First-principles data

Formula, Symmetry, Case, Method, Remark, E_f [eV atom⁻¹], measured
BiInSe2, "R3m, #160", -, PET-OMat-S (machine-learned potential), -, -0.37, -
TiCuAg3Al, Amm2, -, OFR2, doubtful: it includes the strain energy of another functional's geometry, -0.04, -
AsS2Y3, "P-3m1, #164", -, GGA-PBEsol, -, -1.98, -
Mg2PdSn2, "I4_1/amd, #141", -, N12, -, -0.38, -
In3P2Sb, "Cmc2_1, #36", -, vdW-DF3-opt2, doubtful: it includes the strain energy of another functional's geometry, -0.11, -
normal spinel Al2NiO4, -, -, GGA-PBEsol, -, -2.33, "formation enthalpy = -1939 kJ/mol, or -2.871 eV/atom (cubic, 298 K)"
Ge3NiTi4, "I4/mcm, #140", -, r²SCAN, doubtful, -0.65, -
vacancy-ordered double perovskite Cl6Cs2Te, -, -, r²SCAN, -, -1.52, -
chalcopyrite GeP2Zn, "I-42d, #122", -, HSE, -, -0.28, "formation enthalpy = -96.7 kJ/mol, or -0.251 eV/atom"
Cs2SrMnBr6, P-3m1, -, r²SCAN, -, -2.04, -
CoNiRu, "C2/m, #12", -, r²SCAN, -, 0.16, -
Hf3Nb3Pd4Al6, Amm2, -, r2SCAN+SOC, doubtful: it includes the strain energy of another functional's geometry, -0.41, -
AgAuCaSr, "F-43m, #216", -, MS0, doubtful: it includes the strain energy of another functional's geometry, -0.49, -
Mo4Se10Ta, "P1, #1", "atomically thin sheet, 1 monolayer", rev-vdW-DF2, doubtful: it includes the strain energy of another functional's geometry, -0.60, -
CoNi4Si10, "I4/m, #87", -, HSE, doubtful: it includes the strain energy of another functional's geometry, -0.39, -
Ag4SbSe4, "C2/m, #12", -, GGA-PBEsol, -, -0.05, -